Simulation summary

A Cl atom (bonded to Si, and to Al of the surface) of intact adsorbed SiHCl3 on bare (0001) surface of α-Al2O3 (at a coverage of 0.73/nm²) was studied in r2SCAN ΔSCF on r2SCAN+rVV10 geometries (remark: not checked against measurements; at best metastable, as a reacted form is lower; a bond of the surface opens), where its Cl 2p3/2 BE shift (reference: Cl attached to Si in SiHCl3 vapor) equals -1.66 eV, its Cl 2p3/2 CLS in the initial-state approximation, relative to Cl bonded to Si in isolated SiHCl3 molecules equals -0.45 eV and its Cl 2p3/2 BE shift due to final-state effects, referenced to Cl bound to Si in SiHCl3 vapor equals -1.21 eV.